{"compound": "monoclinic CuMnO2", "method": "hybrid DFT (HSE06)", "calculated Eg [eV]": 2.03}
{"compound": "BiNi2AlO6", "space_group": "P21/c", "method": "r2SCAN+U+rVV10", "calculated Eg [eV]": 0.00}
{"compound": "Li8Nb8WMo9B54", "space_group": "P31m", "method": "hybrid DFT (HSE06)", "calculated Eg [eV]": 0.00}
{"compound": "Zn2Ni2O5", "space_group": "C2/m", "method": "r2SCAN+U", "calculated Eg [eV]": 0.00}
{"compound": "As4Te4ICl3", "space_group": "R3m", "method": "hybrid DFT (HSE06)", "calculated Eg [eV]": 1.59}
{"compound": "AgInO(AsO4)", "space_group": "C2/c", "method": "r2SCAN+rVV10", "calculated Eg [eV]": 0.72}
{"compound": "MgVO2", "space_group": "P21/c", "method": "hybrid DFT (HSE06)", "calculated Eg [eV]": 2.67}
{"compound": "Ag3(HSeO4)(SeO4)", "space_group": "P1", "method": "hybrid DFT (HSE06)", "calculated Eg [eV]": 2.61}